DFT results

Task: estimate the DFT-PBEsol result for lutetium-site rhenium in M-type lutetium tantalate (dopant: Re, 12.5%) (remark: doubtful: the result may have an error that comes from the set-up or the analysis).
Answer: maximum local spin moment 1.137 μ_B

Q: What does DFT-HSE06 give for magnesium-site yttrium in β-NaFeO2-type magnesium silicon nitride (1-in-8 replacement) (remark: doubtful: differences from other cells or methods may come from unequal k-meshes, smearings or other settings)?
A: The maximum local spin moment is 0.246 μ_B.